r²SCAN predicts that zirconium nickel germanide (ZrNiGe) (space group Pnma, no. 62) has a calculated bandgap energy of 0.0 eV.